Simulation summary

When the Mo primary knock-on atom (PKA) in MoS$_2$ (2H polytype, bonded to 6 S, 150-atom cell at 0 K, at r2SCAN+rVV10's lattice, kicked along [-1 0.52 0.48 0.11], 36° from pointing at a bonded neighbour, on a line that passes 0.9 Å from the Mo atom 3.0 Å ahead, one trajectory after a recoil of 32.6 eV) is calculated with HSE06 on r²SCAN geometries (remark: not checked against measurements; run without spin, though a magnetic state lies lower), the stored energy E$_{stored}$ of the displacement damage after structural relaxation is 9.37 eV.
When a recoiling Te atom in Sb2Te3 (tetradymite structure, bonded to 3 Sb, 140-atom cell at 0 K, at r2SCAN+rVV10's lattice, kicked along [0.93 -1 0.07 0.06], 19° from pointing at a bonded neighbour, on a line that passes 1.0 Å from the Sb atom 2.8 Å ahead, one trajectory after a recoil of 18.8 eV) is calculated with HSE06 on r²SCAN geometries (remark: not checked against measurements), the stored energy E$_{stored}$ of the displacement damage after structural relaxation is 3.05 eV.